| compound | space group | case | functional | remark | result |
|---|---|---|---|---|---|
| MgZnO₂ (Pmc21) with 6.25% of the Zn sites occupied by Si (1.3×10²¹ cm⁻³) | - | chemically ordered alloy, periodic neutral impurities, r2SCAN lattice of the undoped host, spin-orbit coupling neglected | TASK on r2SCAN geometries | not checked against measurements | Fermi level above the conduction band edge 1.473 eV |
| α-Al₂O₃ | R3̄c | Mg atom occupying an Al lattice site complexed with an Y atom occupying an Al lattice site, charge +1, spin 1, about C1 symmetry, nucleus: O with 4 Al at 1.88 to 2.05 Å, 2.44 Å from the atom with the most spin | DFT-HSE06 | - | isotropic ¹⁷O hyperfine coupling a -11.7 MHz; axial ¹⁷O hyperfine coupling b (A∥ = a + 2b) -14.9 MHz; quadrupole coupling eQVzz/h of ¹⁷O -1.34 MHz; field-gradient asymmetry η 0.72; net spin on the atom (in its Voronoi cell) 0.171 electrons; net s spin on the atom (in its PAW sphere) 0.004 electrons |
| OH-terminated α-cristobalite SiO₂(101) with 4.9 single Si-OH groups per nm² | - | band of the antisymmetric C-H stretch of CH3 bonded to N (the lower in wavenumber of 2 such; 7 modes per cell) at the reacting site after the step Mg-O-H* + Hf(NMe2)4 → Mg-O-Hf(NMe2)3* + HNMe2 (earlier: MgCp2 binds at O-H and loses Cp as CpH, then H2O replaces the grafted group's Cp with OH, releasing CpH), computational cell 1.6 nm² in area | DFT-PBEsol | not checked against measurements; the product may have lower forms | infrared intensity (per cell, field normal to the surface) 58 km/mol |
| adsorbate-free wurtzite-type ZnO(101̄0) | - | etch step (*Cl)2(*O)2(*OH)Zn → the surface without it + ZnCl2(g) (ZnCl2 leaving; once the site has reacted with 2 HCl), simulation box with 1.34 nm² in-plane area | HSE06-D3(BJ)//r2SCAN+rVV10 | not checked against measurements | reaction energy (to the separated products) 3.37 eV |
| TiSi₂ | Cmcm | unsupported nanowire of diameter 0.78 nm with its axis along [100], made, Ti₄Si₈ per period, 12 atoms in total | RPBE on rescaled r2SCAN geometries | not checked against measurements | excess energy over the bulk crystal (0 K) 0.836 eV/atom; excess energy per nominal surface area (0 K) 1.81 J/m² |
| CH₂CHCH₂ on the (100) surface of iridium | - | - | optB88-vdW//rev-vdW-DF2 | the same calculation in rev-vdW-DF2 missed its lab check | formation energy (against CH4(g) and H2(g)) 1.27 eV |
| gas-phase ligand exchange Ir(acac)(cod) + SiH3N(CH3)2 → Ir(N(CH3)2)(cod) + SiH3OC(CH3)(CHC(CH3)(O)) | - | acac: acetylacetonate, cod: 1,5-cyclooctadiene | ωB97X-D3(BJ) | - | Ir-O distance (reacting bond in the first reactant) 2.06 Å; Ir-O Mayer bond order (reacting bond in the first reactant) 0.87; Hirshfeld charge on the Ir in the first reactant 0.20 e; Si-N distance (reacting bond in the second reactant) 1.72 Å; Si-N Mayer bond order (reacting bond in the second reactant) 1.11; Hirshfeld charge on the Si in the second reactant 0.34 e |
| amorphous Ta₂O₅ with OH (rearranged, 3.1 HCl adsorbed per nm²) | - | periodic surface cell, 1.27 nm² in area | r2SCAN+rVV10 | one patch of a glass that a learned potential made; the starting surface has a lower form | shift of the vacuum level from the unmodified surface (against the potential deep in the slab) 1.13 eV |
| monoclinic HfO2 | P21/c | Al on Hf's site next to In on Hf's site, charge -1, spin 1/2, about C1 symmetry, nucleus: Hf with 7 O at 2.07 to 2.21 Å, 3.13 Å from the atom with the most spin | DD-PBE0 on HSE06 geometries | this charge is never the stable one; the isotropic part lacks core polarization | isotropic ¹⁷⁷Hf hyperfine coupling a -7.51 MHz; axial ¹⁷⁷Hf hyperfine coupling b (A∥ = a + 2b) -0.31 MHz |
| ZrO₂:Sc (Pca2₁, 12.5% cation-site substitution, 3.12% of O sites vacant for charge balance) | - | coherently strained (001) film, +2% biaxial, disorder represented by one Zr₂₈Sc₄O₆₂ quasirandom cell, single ferroelectric domain, 1-axis long, 3-axis parallel to the fluorite-referenced polarization | DFT (LDA) | not checked against measurements | elastic constant C44 64 GPa; elastic constant C55 52 GPa; elastic constant C66 77 GPa |
| wurtzite BeO | - | O vacancy, μ_tot(q = 0) = 0 μB, μ_tot(q = -1) = 1 μB | DFT-HSE06 | one charge is never the lowest (negative U); such energies were too low in their lab check | vertical photoionization energy (electron release from charge -1) 2.63 eV; vertical emission energy if radiative (hole capture at charge -1) 6.93 eV |
| GaN | - | Re atom occupying a Ga lattice site, charge +1, spin 1/2, about Cs symmetry, nucleus: Ga with 4 N at 1.93 to 1.98 Å, 3.25 Å from the atom with the most spin, mean of 2 alike | DD-PBE0 on HSE06 geometries | - | quadrupole coupling eQVzz/h of ⁶⁹Ga 15.4 MHz; net spin on the atom (in its Voronoi cell) 0.001 electrons |
| BPSG oxide with atomic ratios B/Si = 3/14 and P/Si = 2/14 (simulation cell Si₂₈B₆P₄O₇₅) | - | reaction Si-O + CH3OH → Si-OCH3 + H-O of one molecule with one Si-O bond, mean from a sample of 3 typical bonds | rev-vdW-DF2 on r2SCAN+rVV10 geometries | the same calculation in r2SCAN+rVV10 missed its lab check on reaction energies; the glass is a bond-switching model | reaction energy (from the free gas and the empty glass, negative if favourable) 0.50 eV |
| Al(N(CH3)2)2Cp adsorbed on Al-terminated NiAl(100) | - | - | detailed balance with unit sticking on RPBE//rev-vdW-DF2 | the same calculation in rev-vdW-DF2 missed its lab check on binding energies; an adsorbate's ring lies on the surface, and has nearly left its metal | log10 of the desorption rate constant in s⁻¹ (200 °C) 2.3; log10 of the desorption rate constant in s⁻¹ (300 °C) 5.9; log10 of the desorption rate constant in s⁻¹ (400 °C) 8.4 |
| vacant O site near the boundary between non-crystalline ZrO₂ and non-crystalline SiO₂ | - | site in the amorphous SiO₂ film, 1.4 Å off interface 2, bonds to 2 silicon and 1 zirconium | DFT-r2SCAN | one site in one model; a metastable level in HSE06; the same calculation in HSE06 missed its lab check | transition level above valence band of amorphous ZrO2 (+2/+1) 3.32 eV; transition level above valence band of amorphous ZrO2 (+1/0) 2.38 eV |
| the reaction NH3* + F* → NH2* + HF* on Pt(111) | - | - | rev-vdW-DF2 | this method missed its lab check; a lower minimum lies just before the saddle | activation barrier from the separately adsorbed reactants 0.53 eV |
| monoclinic ZrO₂ | - | Cl atom occupying an O lattice site complexed with a native O interstitial, charge -2, spin 1/2, on the O site with 3 Zr at a mean 2.09 Å, about C1 symmetry, nucleus: Zr with 7 O at 2.06 to 2.28 Å, 3.15 Å from the atom with the most spin | DFT-HSE06 | hardly checked against measurements for such a metal; much of the isotropic part may be the PAW potential's error; the isotropic part is numerically unsure by about 3 MHz; the orbital term is left out, and may be large; the isotropic part lacks core polarization | principal ⁹¹Zr hyperfine value (smallest in size) 17.9 MHz; principal ⁹¹Zr hyperfine value (middle in size) 32.0 MHz; principal ⁹¹Zr hyperfine value (largest in size) 38.1 MHz |
| 4H-SiC | P6₃mc | Se atom occupying a C lattice site, 4H polytype, charge +1, spin 1/2, on the hexagonal site of C, about Cs symmetry, nucleus: C with 4 Si at 1.85 to 1.89 Å, 4.4 Å from the atom with the most spin, mean of 3 alike | DFT-HSE06 | - | principal ¹³C hyperfine value (smallest in size) 20.4 MHz; principal ¹³C hyperfine value (middle in size) 20.4 MHz; principal ¹³C hyperfine value (largest in size) 23.3 MHz; core-polarization part of the isotropic ¹³C hyperfine coupling -0.43 MHz |
| zircon-type HfSiO₄ | - | Co atom occupying a Hf lattice site, charge -3, spin 1, about C2v symmetry, nucleus: O with 1 Si at 1.60 Å, 1 Hf at 2.10 Å and 1 Co at 2.15 Å, 2.15 Å from the atom with the most spin, mean of 2 alike | r2SCAN on HSE06 geometries | - | quadrupole coupling eQVzz/h of ¹⁷O -2.33 MHz; net spin on the atom (in its Voronoi cell) 0.011 electrons |
| the reaction MoO2(acac)2* → MoO2(CH3C(O)CC(CH3)O)(acac)* + H* on Mo(110) precovered with 24.0 B per nm² | - | 1.75 nm² cell, acac: acetylacetonate | optB88-vdW//rev-vdW-DF2 | the same calculation in rev-vdW-DF2 missed its lab check on clean surfaces' barriers; the barrier may be too high, as the path starts above the reactants' lowest state; the search may have missed a lower arrangement of the layer; it binds differently on the clean surface | energy of the transition state less that on the clean surface, both relative to the gas 4.02 eV |
| amorphous In-Ga oxide (In:Ga = 1:5) | - | O atom (bonded to 2 In and 2 Ga at 1.83 to 2.27 Å), defect-free, quenched sample 5 | HSE06 on r2SCAN geometries | such values missed their lab check; a learned potential made the glass | quadrupole coupling C_Q of ¹⁷O -2.98 MHz |
| a-InGaZnO (In:Ga:Zn = 2:1:2) | - | Zn atom (bonded to 4 O; 3.77 Å from the defect) at interstitial H (charge +1; as a hydroxyl; nearest metals Zn at 2.4 Å, Zn at 2.5 Å, Zn at 2.5 Å, In at 2.6 Å and In at 3.0 Å) | DFT-r2SCAN | not checked against measurements; a learned potential made the glass; includes a lasting rearrangement of the glass; without the cell's charged background, about 0.2 eV higher per unit of positive charge; with the core hole its sign may differ | initial-state Zn 1s binding-energy shift (relative to its element's mean in the defect-free film) -0.17 eV; initial-state Zn 1s binding-energy shift (relative to the same atom without the defect) 0.17 eV |
| mono-I-terminated Ge(100)-(2×1) (one I bonded to each dimer atom) | - | etch step Cl2(g) → Cl (on a further I) + Cl (on the site's own Ge), with none of the surface's bonds parted, and I-I formed (the first reaction of Cl2 near the Ge-Ge dimer bond of (*Ge)2(*GeI)GeI), periodic surface cell, 1.28 nm² in area | r2SCAN+rVV10 | this method missed its lab check on barriers; a lower path may exist; another bond may react more easily | activation barrier (from the adsorbed state) 1.02 eV; transition-state energy (relative to the separated reactants) 0.75 eV; reverse barrier 0.52 eV; overall barrier (largest rise from any state to a later one) 1.02 eV |
| clean (101̄0) facet of AlN | - | ordered monolayer of the amine C10H6F17N (R-NH2 → RNH2*, R = 1H,1H,2H,2H-perfluorodecyl), packing density 2.59 molecules/nm², 2 per supercell | optB88-vdW on rev-vdW-DF2 geometries | not checked against measurements; protons moved, so the layer isn't quite the equation's product | reaction energy per molecule (from the uncoated surface and the gas, negative if favourable) -3.86 eV |
| amorphous TiO2 | - | reaction Ti-O + CH3OH → Ti-OCH3 + H-O of one molecule with one Ti-O bond, at one 1.93 Å bond picked for a low product, with the attacked Ti bonded to 5 O, and the leaving O to 2 Ti at an angle of 155° to the bond | r2SCAN+rVV10 | barely checked against measurements; a learned potential made the glass; other bonds change too; probably about 0.2 eV too low, to judge by coupled cluster on molecules; the search is unsure in glasses with a metal; the attacked bond doesn't fully break; includes a lasting rearrangement of the glass | transition-state energy (relative to the free gas and the empty glass) 1.00 eV |
| HfZrO4 | Pc | Al on Zr's site next to C on O's site, polar orthorhombic phase, Hf and Zr in alternate (001) planes, charge 0, spin 1/2, on the O site with 1 Hf and 2 Zr at a mean 2.11 Å, about C1 symmetry, nucleus: Hf with 7 O at 2.03 to 2.84 Å and 1 C at 2.31 Å, 2.31 Å from the atom with the most spin | DD-PBE0 on HSE06 geometries | the isotropic part lacks core polarization | isotropic ¹⁷⁷Hf hyperfine coupling a -26.1 MHz; axial ¹⁷⁷Hf hyperfine coupling b (A∥ = a + 2b) 0.50 MHz |
| SrO-terminated tetragonal SrTiO₃(001), hydroxylated with 3.3 μ2-OH (Sr–OH–Sr) and 3.3 lattice OH nm⁻² | - | etch step *Sr + *OH + HF(g) + HF(g) → *Sr-F + HF(g) + H2O(g) (HF turning OH into H2O, with a second HF as the proton's relay, with its F going to Sr), periodic surface cell, 1.21 nm² in area | HSE06-D3(BJ)//r2SCAN+rVV10 | not checked against measurements; a better way to the gas may need less; no saddle was found; other bonds change too; the surface is metastable, as it has a lower form | overall barrier (largest rise from any state to a later one, desorption included) 2.82 eV |
| AgCl(100) facet | - | reaction Ag* + Cl* + HCOOH(g) → Ag vacancy + Ag(HCOO)(g) + HCl(g) at a top Ag atom (originally bonded to 4 Cl), periodic surface cell, 1.81 nm² in area | r2SCAN+rVV10 | this method missed its lab check on which materials etch; the whole slab distorted, so it may not be the real surface | overall reaction energy per atom removed 3.62 eV |
| C absorbed interstitially just under the (101̄1) surface of Ru | - | 1.5 C nm⁻², minimum-energy site for 2.15 Å ≤ depth ≤ 4.3 Å | rev-vdW-DF2 | - | largest displacement of a host atom 0.15 Å; strain energy of the host lattice 0.72 eV |
| zinc-blende InP | F-43m | Cd on In's site next to Cd on In's site, charge -1, spin 1/2, about C2v symmetry, nucleus: In with 4 P at 2.54 to 2.57 Å, 4.88 Å from the atom with the most spin, mean of 4 alike | DD-PBE0 on HSE06 geometries | probably depends on the cell's size | net spin on the atom (in its Voronoi cell) -0.001 electrons |
| amorphous indium-zinc oxide (1:2 In:Zn) | - | In atom (with a share of the trapped electrons; neighbours O at 2.07, 2.08 and 2.32 Å; nearest metal In at 2.79 Å; 3.04 Å from the defect) at interstitial H (charge -1; as a hydroxyl; nearest metals Zn at 2.3 Å, Zn at 2.4 Å, In at 2.8 Å, Zn at 3.0 Å and In at 3.0 Å) | r2SCAN ΔSCF | not checked against measurements; a learned potential made the glass; it may ionize in a larger cell; metals trap two of the electrons, and in HSE06 such forms are almost never as stable as charge +1; without the cell's charged background, about 0.2 eV higher per unit of positive charge | core-level In 3d binding-energy shift (relative to its element's mean in the defect-free film) -0.24 eV |
| V₂AlC | P6₃/mmc | V_Al–O complex, O neighboring 2 Al and 2 V, vacancy creation included, reference states: O₂(g) for added O, elemental aluminum for removed Al | PBEsol on rescaled r2SCAN geometries | not checked against measurements | solution energy (without zero-point energy) -0.62 eV; solution energy (with zero-point energy from r2SCAN) -0.58 eV |